Task: estimate the DFT-LDA result for Sc4CSeS2 in I4/mmm.
Answer: formation energy -1.7 eV per atom

Q: What does MACE-MPA-0 (machine-learned potential) give for InGaTe3 in P21/c?
A: The formation energy is -0.3 eV per atom.

Task: estimate the optB86b-vdW result for Pd1 Rh1 Y1 Zn1 in F-43m, no. 216 (remark: doubtful: it includes the strain energy of another functional's geometry).
Answer: formation energy -0.7 eV per atom

Q: What does SevenNet-l3i5 (machine-learned potential) give for Ge2 Hf1 Ni2 Si2 Zr3 in Cm, no. 8?
A: The formation energy is -0.9 eV per atom.

Q: What does MACE-MPA-0 (machine-learned potential) give for Hf4 Nb1 Zn5 in P4/mmm, no. 123?
A: The formation energy is -0.1 eV per atom.

Task: estimate the DFT (PBEsol) result for Cu2 In1 S6 Sn2 Y1 in C2, no. 5.
Answer: formation energy -0.8 eV per atom

Task: estimate the DFT (PBEsol) result for CsCl-type MgTb.
Answer: formation energy -0.1 eV per atom

Q: What does HSE06 hybrid DFT give for Co2 Mn1 Ti8 W1 in C2/m, no. 12?
A: The formation energy is 0.1 eV per atom.